Computed values

* calcium lanthanum palladium silicide (CaLaPd4Si4) in P4/mmm: r2SCAN per-atom electron population of the occupied La(5d) states 2.2, occupied La 5d band center relative to the Fermi level -2.60 eV, per-atom electron population of the occupied La(4f) states 0.2, occupied La 4f band center relative to the Fermi level -2.41 eV, per-atom electron population of the occupied Pd(4d) states 9.3, occupied Pd 4d band center relative to the Fermi level -3.81 eV
* Lu(SeO3)Cl in Pnma: r2SCAN per-atom electron population of the occupied Lu(5d) states 1.2, normalized first moment of the occupied Lu 5d projected density of states about the VBM -2.74 eV, per-atom electron population of the occupied Lu(4f) states 14, normalized first moment of the occupied Lu 4f projected density of states about the VBM -2.03 eV, per-atom electron population of the occupied Se(4p) states 2.1, normalized first moment of the occupied Se 4p projected density of states about the VBM -4.62 eV
* Ag2S in Cmcm: r2SCAN compression modulus 35 GPa
* SrCa2Si3O9 in P-1: r2SCAN compression modulus 84 GPa